Simulation summary

r²SCAN+rVV10 predicts that Rb2LiRhBr6 (space group P-3m1, #164) has a magnetization M of 0.00 Bohr magnetons per atom.
r2SCAN gives Th2ZnSi2 (space group Immm, #71) a magnetization M of 0.00 Bohr magnetons per atom.
PBEsol gives Ti5N4H (space group I4/m, #87) a magnetization M of 0.00 Bohr magnetons per atom.
PBEsol, harmonic gives half-Heusler TiIrSb (element: Sb) a minimum PBEsol ω_opt at Γ (< 0 if imaginary) of 194 cm^-1, a highest zone-centre vibrational frequency in PBEsol neglecting LO–TO splitting of 228 cm^-1, a lowest cell-doubling zone-boundary phonon frequency from PBEsol (imaginary frequencies given as negative) of 87 cm^-1, a most negative imaginary-mode wavenumber calculated with the PBEsol functional (0 if none) of 0 cm^-1, a maximum lattice vibrational frequency at the PBEsol level of 285 cm^-1 and a ⟨ωph⟩ from PBEsol of 181 cm^-1.
r2SCAN gives TiNiBe2 (space group Fm-3m, #225) a computed energy gap of 0.00 eV.
r2SCAN predicts that K2HfS2F2 (space group C2/m, #12) has a magnetization M of 0.00 Bohr magnetons per atom.
HSE06 predicts that NaYSiO4 (sodium yttrium orthosilicate) (space group Pnma, #62) has a computed energy gap of 6.07 eV.
PBEsol, with HSE06's band energies gives B1 thallium chloride (carriers: electrons) a best-axis electron mobility from a full-matrix-element calculation of 41 cm²/(V s), an electron weighted mobility μw (mobility × DOS mass^(3/2)) of 33 cm²/(V s), an electron transport lifetime τtr of 8 fs, an abs(S) at ne = 10¹⁸ cm⁻³ (same model) of 450 μV K⁻¹, a fraction of the electron resistivity due to acoustic-phonon scattering of 5 % and a m*_DOS (electrons, HSE06 bands) of 0.87 m₀.
DD-r²SCANH with spin-orbit coupling gives Cu3PSe3S (space group Pmn2_1, #31) a computed energy gap of 1.18 eV.
HSE06 gives WSI4 (space group I4, #79) a computed smallest direct band-gap energy Eg,dir of 1.34 eV.
r²SCAN+D4 gives LiCd2Br2Cl3 (space group P3m1, #156) a frequency of the lowest Γ-point optical mode of 17 cm^-1, a highest zone-centre vibrational frequency including the LO shift of 453 cm^-1 and a minimum principal static dielectric constant εs,min of 6.74.
r²SCAN+rVV10 predicts that Li2BaSrN2 (space group P-3m1) has a D_calc of 4.76 g/cm³, a ΔE vs. competing phases of 127 meV/atom and a cohesive energy of the solid of 3.32 eV per atom.
r²SCAN+rVV10 gives YInTe (space group P4/nmm) a D_calc of 6.59 g/cm³, a ΔE vs. competing phases of 151 meV/atom, a cohesive energy of the solid of 4.19 eV per atom and a total DOS at the Fermi energy of 0.81 per eV per atom.
r²SCAN+rVV10 gives NaSrP (space group P-62m, #189) a Brillouin figure (n⁷p²/ρv)_max of 15.4 10⁻⁹ m² s/kg, a pressure dependence of the mean index of refraction d⟨n⟩/dP of -3.31 10⁻³ per GPa, a highest photoelastic stress coefficient of 9.5 per TPa and a maximum acousto-optical figure of merit n⁶p²/(ρv³) for longitudinal sound waves of 2.24 10⁻¹⁵ s³/kg.
r2SCAN predicts that Sr6N3HI2 (space group P-3m1) has an ion-clamped dielectric constant (r²SCAN) of 5.08.
vdW-DF-cx predicts that LiSbTeO6 (space group R3, #146) has a ΔEf of -1.36 eV per atom.
r2SCAN predicts that NaLi4 (space group I4/m, #87) has a magnetization M of 0.00 Bohr magnetons per atom.
r²SCAN+rVV10 predicts that AgSrO2 (space group Cmcm, #63) has a cell volume per atom of 15.6 Å3/atom.
r2SCAN gives LiGaSi2O6 clinopyroxene (space group C2/c, #15) a maximum eigenvalue of the hole effective-mass tensor of 28.02 m₀, a VB1–VB2 splitting at the VBM of 0.20 eV, a closest approach in energy of the next band to the lowest conduction band in the vicinity of the CBM of 2.55 eV, a smallest energy separation to the next band among states near the valence band maximum of 0.07 eV, a splitting between the spin-up and spin-down conduction band minima of 0.00 eV and an absolute VBM offset between spin channels of 0.00 eV.
PBEsol gives LiMgIr (space group P6_3/mmc, #194) a D_calc of 8.70 g/cm³ and a total DOS at the Fermi energy of 0.70 per eV per atom.
HSE06+D3 gives α-manganese sulfide a maximum local moment m_max of 4.37 μB, a net magnetization of 0.00 T and a magnetic energy difference ΔE = E_other − EFM (lowest-energy other order) of -96 meV per magnetic atom. Measurements on it find an ordered moment of 5 μB (α, for Mn, low temperature, neutron diffraction).
HSE06 predicts that Li3Sc(BO3)2 (space group P-3, #147) has a computed energy gap of 6.97 eV.
HSE06 predicts that NiSeO4 (nickel selenate) (space group Cmcm, #63) has a computed smallest direct band-gap energy Eg,dir of 4.74 eV.
r2SCAN predicts that Cs2SnF6 (space group Fm-3m) has a D_calc of 4.30 g/cm³ and a cohesive energy of the solid of 4.10 eV per atom.